Simulation summary

Formula, Symmetry, Functional, r2SCAN Eg w/o SOC [eV]
SnBi3K3O8, "R-3m, no. 166", r2SCAN meta-GGA, 1.65
BiCdSrF, "P4/nmm, no. 129", r2SCAN meta-GGA, 0.92
YAgZrS4, Imma, r2SCAN meta-GGA, 0.89
Sr5Si2As6, "Pbam, no. 55", r2SCAN meta-GGA, 0.29
P4O7, P21/c, r2SCAN meta-GGA, 4.18
Ba2AgLiBr6, "P2_1/c, no. 14", r2SCAN meta-GGA, 3.78
TlAlGeS3, P21/m, r2SCAN meta-GGA, 0.91
Fr2ThBr6, Fm-3m, r2SCAN meta-GGA, 4.47
MgBiSe2I, "C2/m, no. 12", r2SCAN meta-GGA, 2.05
C2H8AuClN4S2, "C2/c, no. 15", r2SCAN meta-GGA, 3.29
YMgInTe3, Cmcm, r2SCAN meta-GGA, 1.36
Sc2CeRb2Se6, "C2/m, no. 12", r2SCAN meta-GGA, 1.05
Rb3Ta(O2)4, I-42m, r2SCAN meta-GGA, 3.93
PbTlLiF4, "P2_1/m, no. 11", r2SCAN meta-GGA, 4.65
C6H20N6O8Pt, P-1, r2SCAN meta-GGA, 3.58
RhSrAtO6, "P312, no. 149", r2SCAN meta-GGA, 0.65
LiBiZnF6, P-31c, r2SCAN meta-GGA, 4.95
Tl2Ca3O6, Pbam, r2SCAN meta-GGA, 1.09
Rb2PtC4N4, "Imma, no. 74", r2SCAN meta-GGA, 2.63
NH4HCO2, "Pc, no. 7", r2SCAN meta-GGA, 5.09
W2NaK3O8, "C2/c, no. 15", r2SCAN meta-GGA, 5.60
NpNaK2O5, "Immm, no. 71", r2SCAN meta-GGA, 1.25
NbGaBaO5, "C2/c, no. 15", r2SCAN meta-GGA, 3.42
V2Pd3S8, "Pbam, no. 55", r2SCAN meta-GGA, 0.48